Calculated properties

* an O vacancy near the interface of amorphous HfO2 on amorphous In3GaZn2O8, 0.4 Å into the amorphous HfO2 from interface 1, at a site bonded to 2 Hf + 1 In + 1 Zn: hybrid DFT (HSE06) (remark: one site in one model; this method missed its lab check) Fermi contact coupling of 115In at the atom carrying the most spin, charge state +1 3485.7 MHz